r2SCAN gives ZrSi2 (Cmcm) (remark: not checked against measurements) a ballistic conductance per cross-sectional area of the bulk crystal for [100] transport at room temperature of 0.332 ×10¹⁵ S/m².
PBEsol on rescaled r2SCAN geometries gives the niobium silicide NbSi2 (No. 180) (remark: not checked against measurements) a ballistic conductance per cross-sectional area of the bulk crystal for [11-2-3] transport at room temperature of 0.377 ×10¹⁵ S/m².
r2SCAN gives the platinum silicide Pt2Si (No. 139) (remark: not checked against measurements) a ballistic conductance per cross-sectional area of the bulk crystal for [11-1] transport at room temperature of 0.804 ×10¹⁵ S/m².
PBEsol + non-self-consistent spin-orbit coupling on rescaled r2SCAN geometries gives the tantalum nitride Ta2N (No. 164) (remark: not checked against measurements) a ballistic conductance per cross-sectional area of the bulk crystal for [10-10] transport at room temperature of 0.659 ×10¹⁵ S/m².
RPBE on rescaled r2SCAN geometries predicts that HfN (Fm-3m) (remark: not checked against measurements) has a ballistic conductance per cross-sectional area of the bulk crystal for [100] transport at room temperature of 1.04 ×10¹⁵ S/m².
PBEsol + non-self-consistent spin-orbit coupling on rescaled r2SCAN geometries predicts that the tantalum silicide Ta2Si (No. 140) (remark: not checked against measurements) has a ballistic conductance per cross-sectional area of the bulk crystal for [1-1-1] transport at room temperature of 0.295 ×10¹⁵ S/m².
r2SCAN predicts that Nb3Al intermetallic (No. 223) (remark: not checked against measurements) has a ballistic conductance per cross-sectional area of the bulk crystal for [1-21] transport at room temperature of 1.01 ×10¹⁵ S/m².